r2SCAN meta-GGA gives the (001) facet of Cu6 Ga3 S4 Sc2 Si25 Zr17 [Amm2] (slab: large) a DFT-r2SCAN CO adsorption energy of -0.84 eV.
r2SCAN meta-GGA predicts that the (0001) facet of chi-WCo3 has a DFT-r2SCAN CO adsorption energy of -2.04 eV.
r2SCAN meta-GGA gives the (001) facet of In1 Nb2 O5 [Pnma] (slab: large) a DFT-r2SCAN CO adsorption energy of -0.15 eV.
r2SCAN meta-GGA predicts that the (001) facet of Ir3 Ta2 Zn2 [I4/mmm] (slab: large) has a DFT-r2SCAN CO adsorption energy of -0.49 eV.
r2SCAN meta-GGA gives the (001) surface of MgPt4Ga [I4/mmm] (slab: large) a DFT-r2SCAN CO adsorption energy of -0.35 eV.
r2SCAN meta-GGA gives the (103) facet of In12 Mg2 P1 Sn10 Te23 [Imm2] a DFT-r2SCAN CO adsorption energy of -0.45 eV.
r2SCAN meta-GGA predicts that the (0001) surface of Ta2CdC [P-3m1] (slab: large) has a DFT-r2SCAN CO adsorption energy of -0.06 eV.
r2SCAN meta-GGA predicts that Cd5 Pd2 [Ibam] (slab: large) has a DFT-r2SCAN CO adsorption energy of -1.11 eV.
r2SCAN meta-GGA predicts that the (110) facet of Au1 P2 Pb1 Pd1 [Cmcm] (slab: large) has a DFT-r2SCAN CO adsorption energy of -0.58 eV.
r2SCAN meta-GGA gives TiPd8 [I4/mmm] (remark: −2.05 eV on another face) a DFT-r2SCAN CO adsorption energy of -1.78 eV.